Calculated properties

| Crystal | System | Method | Remark | P.E. w.r.t. the resting slab and a non-interacting projectile [eV] |
|---|---|---|---|---|
| hydroxylated monoclinic HfO2(-111), with 2.3 terminal OH and 2.3 bridging OH per nm², after 4.6 exchanges per nm² of OH for F | one impact of a neutral 25 eV Ar atom, incident along the normal, on a line that passes 1.81 Å from O 0.2 Å below the top and 0.91 Å from O 1.0 Å below the top, slab at 0 K, at the moment of the greatest force on the projectile | DFT (r2SCAN) | not checked against measurements; one trajectory, not a mean | 14.63 |
| rearranged amorphous Si3N4 with NH2 and NH groups | one impact of a neutral 25 eV H atom, incident along the normal, aimed at a point 0.1 Å from the highest Si atom, on a line that passes 0.60 Å from H 0.7 Å above the top and 0.66 Å from N at the top, slab at 0 K, at the moment of the greatest force on the projectile | RPBE on r2SCAN geometries | not checked against measurements; one trajectory, not a mean; a learned potential made the glass | 18.93 |
| freestanding monolayer h-BN | one impact of a neutral 35 eV Ar atom, incident along the normal, aimed at a point 0.1 Å from the middle of the widest gap between the top atoms, on a line that passes 1.35 Å from N at the top and 1.38 Å from B at the top, slab at 0 K, at the moment of the greatest force on the projectile | PBEsol on r2SCAN geometries | not checked against measurements; one trajectory, not a mean | 15.12 |
| (0001) face of α-quartz SiO2 bearing 9.7 geminal Si–OH per nm², after 5.6 HF per nm² were added | one impact of a neutral 50 eV Ar atom, incident along the normal, aimed at a point 0.1 Å from the highest Si atom, on a line that passes 0.63 Å from O 3.1 Å above the top and 0.63 Å from H 2.6 Å above the top, slab at 0 K, at the moment of the greatest force on the projectile | DFT (r2SCAN) | not checked against measurements; one trajectory, not a mean | 13.20 |
| Si(100)-(2×1), with one Br on each dimer atom | one impact of a neutral 25 eV Ar atom, incident along the normal, aimed at a point 0.1 Å from the middle of the widest gap between the top atoms, on a line that passes 1.90 Å from Si 1.2 Å below the top and 0.15 Å from Si 2.5 Å below the top, slab at 0 K, at the moment of the greatest force on the projectile | DFT (r2SCAN) | not checked against measurements; one trajectory, not a mean | 13.77 |
| bare TiN(100) | one impact of a neutral 25 eV H atom, incident along the normal, aimed at a point 0.1 Å from the highest Ti atom, on a line that passes 0.10 Å from Ti 0.2 Å below the top and 0.10 Å from N 2.2 Å below the top, slab at 0 K, at the moment of the greatest force on the projectile | r2SCAN+rVV10 on r2SCAN geometries | not checked against measurements; the pseudopotentials make the closest collision's repulsion too high; one trajectory, not a mean; leaves out the loss to the electrons, which may be larger | 24.34 |
| bare Cu(111) | one impact of a neutral 35 eV Ar atom, incident along the normal, aimed at a point 0.1 Å from the middle of the widest gap between the top atoms, on a line that passes 1.36 Å from Cu at the top and 1.47 Å from Cu at the top, slab at 0 K, at the moment of the greatest force on the projectile | PBEsol on r2SCAN geometries | not checked against measurements; one trajectory, not a mean | 15.72 |
| GaN(0001) carrying 3 Cl per 4 outermost Ga | one impact of a neutral 50 eV Ar atom, θ_in = 0°, aimed 0.1 Å from the topmost atom, here Cl, along a line 0.13 Å from Cl 2.1 Å above the top and 0.40 Å from Ga in the top level, surface at 0 K, at peak projectile force | DFT (r2SCAN) | not checked against measurements; one trajectory, not a mean | 26.23 |